r2SCAN (Freysoldt) run on polar-phase HfO2 containing an isolated silicon atom at chemical potential Δμ(O) = −2 eV (remark: Fermi level 2 eV below the conduction edge) finished: ΔE_form = 2.20 eV
HSE run on fourfold vacancy in ZrO2 at Δμ(O) = −1.85 eV (remark: Fermi level 2 eV below the conduction edge) finished: ΔE_form = 4.12 eV